First-principles data

dissociation of adsorbed CH3OH into adsorbed CH3O and H on CO-precovered Ru(0001) (5.9 CO per nm²), 1.02 nm² cell / optB88-vdW//rev-vdW-DF2 (remark: the same calculation in rev-vdW-DF2 missed its lab check on clean surfaces' barriers) / activation barrier from the adsorbed reactant: 1.04 eV / reverse activation barrier from the separately adsorbed products: 1.45 eV / energy of the transition state less that on the clean surface, both relative to the gas: -0.03 eV
dissociation step *Ir(CH2CHCH2)3 → *Ir(CH2CHCH2)2 + *CH2CHCH2 on O/Ir(111) with 7.4 O atoms per nm² already on the surface, 1.61 nm² cell / rev-vdW-DF2 (remark: this method missed its lab check on clean surfaces' barriers) / activation barrier from the adsorbed reactant: 0.30 eV